Calculated properties

brucite (MgH₂O₂), sheet, layer count 3
functional: rev-vdW-DF2
calculated band gap: 3.1 eV

(11-20)-oriented trigonal MgCdSSe surface [P3m1, no. 156], 6.3 Å thick layer
functional: GGA-PBE
ionization energy: 6.0 eV

orthorhombic WSiGe [Cmmm, no. 65]
functional: RPBE
remark: doubtful: it includes the strain energy of another functional's geometry
energy of formation: 0.0 eV/atom

MgZnGe2O6 [R3], neutral Ge vacancy (site 1 of 2), 40-atom cell, from the pure elements
functional: MACE-MPA-0 (machine-learned potential)
defect formation energy: 9.8 eV

rhombohedral BiSbI₆ [R3, no. 146]
functional: PET-OMat-S+D3(BJ) (machine-learned potential)
shear modulus (Hill average): 7.11 GPa
Young's modulus (Hill average): 17.62 GPa
elastic constant C11: 25.51 GPa
elastic constant C12: 6.25 GPa
elastic constant C13: 5.38 GPa
elastic constant C33: 17.83 GPa

In3Ga3As5P [Cm]
functional: PBE+D3(BJ)
remark: doubtful: it includes the strain energy of another functional's geometry
energy of formation: -0.2 eV/atom

monoclinic ZnSiPAs [Cc, no. 9]
functional: GGA-PBEsol
mean electron mass: 0.34 m_e

orthorhombic BaSrHfTiO₆ [Pmm2, no. 25]
functional: r²SCAN
volume: 13 Å³/atom

Nb2VSnO8 [Imm2]
functional: LAK
net moment: 0.2 μB/atom

paratellurite (tellurium dioxide), neutral hydrogen interstitial defect (Hᵢ), O-rich environment, 24 atoms per supercell
functional: revPBE+D3(BJ)
remark: doubtful: it includes the strain energy of another functional's geometry
defect formation energy: 0.7 eV

hexagonal InScS₃ [P6₃/mmc, no. 194], neutral indium interstitial (Inᵢ), 30 atoms per supercell, pure elements as reference
functional: SevenNet-0 (machine-learned potential)
defect formation energy: -0.1 eV

trigonal InGaAlAs₃ [P3m1, no. 156]
functional: LDA
remark: doubtful: it includes the strain energy of another functional's geometry
energy of formation: -0.3 eV/atom